DFT results

At the r²SCAN level, La2Pt2Cu [C2/m] shows a La 5d PDOS per atom integrated over occupied states of 2.1, a normalized first moment of the occupied La 5d projected density of states about EF of -2.73 eV, a La 4f PDOS per atom integrated over occupied states of 0.2, a normalized first moment of the occupied La 4f projected density of states about EF of -2.44 eV, a Pt 5d PDOS per atom integrated over occupied states of 9.0 and a normalized first moment of the occupied Pt 5d projected density of states about EF of -3.33 eV. At the r²SCAN level, Hg2CaTeO6 [No. 148] shows a Hg 5d PDOS per atom integrated over occupied states of 9.9, a barycentre of the filled part of the Hg 5d band referenced to the valence band edge Ev of -4.99 eV, a Te 5s PDOS per atom integrated over occupied states of 0.7, a barycentre of the filled part of the Te 5s band referenced to the valence band edge Ev of -9.41 eV, a Te 5p PDOS per atom integrated over occupied states of 1.2 and a barycentre of the filled part of the Te 5p band referenced to the valence band edge Ev of -5.28 eV. According to r2SCAN+U, Mn2CaSrO6 [No. 65] has a Mn 3d PDOS per atom integrated over occupied states of 4.8, a barycentre of the filled part of the Mn 3d band referenced to the valence band edge Ev of -4.33 eV, an O 2p PDOS per atom integrated over occupied states of 5.1 and a barycentre of the filled part of the O 2p band referenced to the valence band edge Ev of -2.56 eV. According to r²SCAN, La8Co2In3 [Pmn21] has a La 5d PDOS per atom integrated over occupied states of 2.3, a normalized first moment of the occupied La 5d projected density of states about EF of -1.45 eV, a La 4f PDOS per atom integrated over occupied states of 0.2, a normalized first moment of the occupied La 4f projected density of states about EF of -1.09 eV, a Co 3d PDOS per atom integrated over occupied states of 7.8 and a normalized first moment of the occupied Co 3d projected density of states about EF of -1.83 eV. According to r²SCAN, Rh3Fe2 [No. 164] has a Fe 3d PDOS per atom integrated over occupied states of 6.5, a normalized first moment of the occupied Fe 3d projected density of states about EF of -3.56 eV, a Rh 4d PDOS per atom integrated over occupied states of 8.3 and a normalized first moment of the occupied Rh 4d projected density of states about EF of -2.86 eV. According to r²SCAN, Ga2Au2HfSc [No. 187] has a Ga 4s PDOS per atom integrated over occupied states of 1.2, a normalized first moment of the occupied Ga 4s projected density of states about EF of -7.16 eV, a Ga 4p PDOS per atom integrated over occupied states of 2.6 and a normalized first moment of the occupied Ga 4p projected density of states about EF of -3.32 eV. At the r2SCAN+U level, TiInZnF6 [No. 15] shows a Zn 3d PDOS per atom integrated over occupied states of 10, a barycentre of the filled part of the Zn 3d band referenced to the valence band edge Ev of -6.10 eV, an In 5s PDOS per atom integrated over occupied states of 1.9, a barycentre of the filled part of the In 5s band referenced to the valence band edge Ev of -2.25 eV, an In 5p PDOS per atom integrated over occupied states of 0.3 and a barycentre of the filled part of the In 5p band referenced to the valence band edge Ev of -5.84 eV. According to r²SCAN, RuScSb [No. 62] has a Sc 3d PDOS per atom integrated over occupied states of 1.9, a normalized first moment of the occupied Sc 3d projected density of states about EF of -2.13 eV, a Ru 4d PDOS per atom integrated over occupied states of 7.6, a normalized first moment of the occupied Ru 4d projected density of states about EF of -2.36 eV, a Sb 5s PDOS per atom integrated over occupied states of 1.5 and a normalized first moment of the occupied Sb 5s projected density of states about EF of -10.52 eV.